BaTa6O16 [Amm2, orthorhombic] by r²SCAN shifted to the HSE06 gap => refractive index n along [100] at λ = 589 nm 2.35, b-axis refractive index at 589 nm 2.10, refractive index n in the crystallographic c direction at λ = 589 nm 2.17
Ba3Sb4 [Fdd2, orthorhombic] by r²SCAN+rVV10 shifted to the HSE06 gap => refractive index n along [100] at λ = 589 nm 3.03, b-axis refractive index at 589 nm 3.41, refractive index n in the crystallographic c direction at λ = 589 nm 3.27